DFT results

Calculations on star-C4 adsorbed on Si-terminated tetragonal WSi2(112) (star-C4: three bare carbon atoms around a fourth) with rev-vdW-DF2 (remark: the surface itself rearranges) yield a net Bader charge of the adsorbate of -4.47 e, an adsorption-induced work function shift Δφ for a surface area of 1.24 nm² per adsorbate of 0.00 eV and a highest harmonic vibrational frequency of the adsorbate of 1248 cm-1.
With transition-state theory with Eckart tunneling on PW6B95-D3(BJ)//ωB97X-D3(BJ), we obtain for the vapor-phase ligand metathesis of RhCl(PF3)2 with Al(CH3)3 giving Rh(CH3)(PF3)2 and Al(CH3)2Cl (remark: not checked against measurements; in ωB97M-V at 300 °C it's limited by collisions, so only an upper bound; overstated, as the saddle lies below the reactants; the pair may be trapped as a complex) a log10(k∞/cm³ molecule⁻¹ s⁻¹) at 100 °C of -9.5, a log10(k∞/cm³ molecule⁻¹ s⁻¹) at 200 °C of -9.5, a log10(k∞/cm³ molecule⁻¹ s⁻¹) at 300 °C of -9.4 and a log10(k∞/cm³ molecule⁻¹ s⁻¹) at 400 °C of -9.4.